DFT results

Within r²SCAN, Ni3Rh4Ir (C2/m) is found to have an elastic constant (C11) of 415 GPa, an elastic constant (C12) of 191 GPa, an elastic constant (C13) of 138 GPa, an elastic constant (C22) of 379 GPa, an elastic constant (C23) of 194 GPa and an elastic constant (C33) of 431 GPa.
Within r²SCAN, tetragonal CuNbGe2 (P4/nmm) is found to have an elastic constant (C11) of 258 GPa, an elastic constant (C12) of 116 GPa, an elastic constant (C13) of 102 GPa, an elastic constant (C33) of 227 GPa, an elastic constant (C44) of 93.1 GPa and an elastic constant (C66) of 113 GPa.